DFT results

[DFT-HSE06] MoP2 in C2/m: volume = 14.3 Å³/atom
[rVV10] Re4S3Se5 in P3m1: lowest optical phonon at the zone centre (negative if imaginary) = 14.05 cm⁻¹
[PET-OMAD-S (machine-learned potential)] Ag2MgSiSe4 in I-42m: volume = 24.5 Å³/atom
[DFT-r2SCAN] Ga3Y6Mg2Si in I4mm, (001) biaxial strain, ε_∥ = -2.4%, ε_⊥ = 0: lowest optical phonon at the zone centre (negative if imaginary) = 84.20 cm⁻¹
[DFT (LDA)] VMnGa in I4mm, +1.5% uniaxial strain along [001]: computed band gap = 0.00 eV
[MACE-MPA-0 (machine-learned potential)] FeMnCo2Sc2Ge4 in C222 (remark: not the ground state): volume = 15.1 Å³/atom
[DFT (LDA)] wolframite-type scandium orthoniobate in P2/c: formation energy = -3.50 eV/atom
[DFT-PBEsol] AgCsO2 in Pmmm (remark: doubtful): static dielectric constant = 10.2
[r2SCAN+D3(BJ)-ATM] Cu3AsO2Se2 in C2: computed band gap = 0.00 eV
[DFT-PBEsol] NbKS3 in Amm2: volume = 22.9 Å³/atom
[DFT-PBEsol] RbPBr6 in C2/m, lattice parameters set to RbPCl6 values: mean distance to the nearest neighbour = 2.473 Å, mean distance from the Br site to its first shell of neighbours = 2.333 Å
[HSE06+BSE] InKH2F4 in I422: binding energy of the lowest direct exciton = 1.067 eV, energy of the lowest bright exciton = 4.071 eV, refractive index at 589 nm with excitons = 1.877
[rigid-ion Morse (force field)] SrSiO3 (strontium metasilicate) in P2_12_12_1: lowest optical phonon at the zone centre (negative if imaginary) = 33.98 cm⁻¹
[DFT-HSE06] BaIn2 in P6/mmm: lowest optical phonon at the zone centre (negative if imaginary) = 35.48 cm⁻¹
[MACE-MPA-0 (machine-learned potential)] Ti2Si in P6_3/mmc: volume = 15.2 Å³/atom
[PET-OMAD-S+D3(BJ) (machine-learned potential)] LaLiNI in R3m: elastic constant C11 = 74.14 GPa, elastic constant C12 = 55.95 GPa, elastic constant C13 = 19.90 GPa, elastic constant C33 = 63.92 GPa, elastic constant C44 = -4.61 GPa
[PET-OMAD-S (machine-learned potential)] CdSbAs in P3m1: bulk modulus = 41 GPa
[DFT-PBEsol] BiScBa2O6 in R-3 (remark: doubtful: the cell is unstable against strain in DFT): Young's modulus (Hill average) = 165.4 GPa, Poisson's ratio (Hill average) = 0.284, longitudinal speed of sound in a polycrystal = 5.555 km/s, transverse speed of sound in a polycrystal = 3.052 km/s, elastic Debye temperature = 410.8 K
[HISS] Zn2GaAl in C2/m, at 12 GPa: volume = 14.1 Å³/atom
[mTASK] Mo2HfSe5Te in Cm: density of states within about 0.2 eV of the Fermi level = 0.129 states/eV per atom
[DFT-HSE06] Sn2NaKCl6 in R3: computed band gap = 4.13 eV
[DFT-r2SCAN] La2STeH2 in P-3m1: mean electronic relative permittivity = 7.697, long-wavelength refractive index (mean over directions) = 2.774, birefringence (extraordinary less ordinary index) = -0.023
[DFT-HSE06] Ga2GeTe in I-42d: computed smallest direct gap = 1.033 eV
[MVS] In3AlSe4 in Pm-3m, lattice parameters set to AlIn3Te4 values: density of states within about 0.2 eV of the Fermi level = 0.511 states/eV per atom